Computed values

formula & space group & method & 300 K effective density of valence-band states N$_{V}$ [cm^-3] & splitting between the top valence band and the next same-spin band [eV] & energy separation between the spin-up and spin-down valence-band maxima [eV] \\
\hline
Tl$_{3}$Bi$_{2}$CrSe$_{6}$ & #12 & r2SCAN+rVV10 & 8.8e+18 & 0.26 & 0.03 \\
FePaOsO6 & C2/c & r2SCAN+U & 4.6e+20 & 0.00 & 1.19 \\